ordered Ta0.5Nb0.5N in Pmm2, selenium substitutional on nitrogen (Se_N) (site 2 of 4), 1-in-12 replacement by PBEsol -> a 2.980 Å, unit-cell parameter b 8.746 Å, unit cell dimension c 5.161 Å, mean dopant-site bond length (CN = 6) 2.386 Å, relative change in mean atomic volume 5.254 %
TiMo3N4 in P-6m2 by PBE -> a 2.855 Å, unit cell dimension c 11.32 Å
CsFeS2 in Imm2 by r2SCAN -> a 7.200 Å, unit-cell parameter b 12.06 Å, unit cell dimension c 5.463 Å
PbSiGe2 in R3m, antimony substitutional on germanium (Sb_Ge) (next to 1 Pb and 3 Si), 1-in-14 replacement by PBE -> a 4.270 Å, unit cell dimension c 21.24 Å, mean dopant-site bond length (CN = 4) 2.809 Å, relative change in mean atomic volume 2.445 %